Calculated properties

Mg4Hg6Te5S3Se2 [No. 5] by r2SCAN meta-GGA => heat of formation -0.6 eV atom⁻¹
WMoS3Se [Pmc21] by optB88-vdW (remark: doubtful: it includes the strain energy of another functional's geometry) => heat of formation -0.9 eV atom⁻¹